r2SCAN run on Na2BaSnTe4 (I-42m) finished: density = 4.92 g/cm³, cohesive energy per atom = 3.13 eV per atom
r2SCAN+U run on Mn2O3 (Pca21) finished: theoretical lowest direct bandgap = 0.26 eV [measured: Mn2O3 (ζ, perovskite, P-1): band gap 0.45 eV (direct)]
r2SCAN run on ReAl (Pm-3m) finished: average volume per atom = 14.1 Å3/atom
PBE run on LiScNiSi (F-43m, no. 216) finished: total magnetic moment per atom = 0.00 μB/atom
PBE run on CsInS2 (I4/mcm, no. 140) finished: total magnetic moment per atom = 0.00 μB/atom
r2SCAN run on TiB2 (titanium diboride) (I4_1/amd, no. 141) finished: total magnetic moment per atom = 0.00 μB/atom
r2SCAN run on Eu2NI (R-3m) finished: shear modulus = 30.8 GPa, E-modulus = 77 GPa
r2SCAN+rVV10 run on Y4P3 (I4/mmm, no. 139) finished: average volume per atom = 25.1 Å3/atom
r2SCAN run on Cu3NiS4 (P-43m, no. 215), spin-unpolarized finished: theoretical band gap Eg = 0.00 eV
HSE06 run on NaInTeSe (P6_3/mmc, no. 194) finished: theoretical band gap Eg = 0.64 eV
r2SCAN+rVV10 run on Ni5Zr3Te6 (P1, no. 1) finished: formation enthalpy = -0.69 eV per atom
r2SCAN+U run on Li2CoTiO4 (P2/c) finished: density = 4.20 g/cm³, signed distance to the hull of all other phases (positive above) = 17 meV per atom
r2SCAN run on VMnBe4 (F-43m, no. 216) finished: average volume per atom = 9.4 Å3/atom
r2SCAN run on GdPtCu3Be (P-6m2, no. 187) finished: largest atomic magnetic moment = 7.07 μ_B, μ0M = 0.00 T, absolute spin polarisation at the Fermi level = 0.0 %, energy of the lowest non-ferromagnetic order relative to the ferromagnetic state = -1 meV per magnetic atom
r2SCAN run on LuNiBe2Si (I4mm, no. 107) finished: total magnetic moment per atom = 0.00 μB/atom
PBEsol+DMFT at 600 K with a fixed double counting run on WMnB2 (Amm2, no. 38), double counting: fixed, kelvin: 600 finished: smaller of the magnetic-ion shares of the valence and conduction band edge states in DMFT, taken as 0 when no gap exists or a wide band sets it = 0.0 %
r2SCAN+U run on RbTi2F7 (P4/mmm, no. 123) finished: total magnetic moment per atom = 0.00 μB/atom
HSE06+D3 run on KNbSe2 (P63/mmc) finished: formation enthalpy = -1.23 eV per atom
r2SCAN run on K3YF6 (potassium hexafluoroyttrate) (P2_1/c, no. 14) finished: formation enthalpy = -3.58 eV per atom
r2SCAN+rVV10 run on Sr3(OH)2F4 (I4/mmm) finished: average volume per atom = 12.8 Å3/atom
r2SCAN run on K2CuMnFeS4 (P4_222, no. 93) finished: total magnetic moment per atom = 0.00 μB/atom
r2SCAN run on MgMnHg2 (Fm-3m, no. 225) finished: density = 10.38 g/cm³, signed distance to the hull of all other phases (positive above) = 24 meV per atom, cohesive energy per atom = 1.56 eV per atom, D(EF) = 0.31 per eV per atom
PBE run on Ba2PI (R-3m) finished: theoretical band gap Eg = 1.35 eV
PBE run on AlTiTaO6 (Fdd2, no. 43) finished: total magnetic moment per atom = 0.00 μB/atom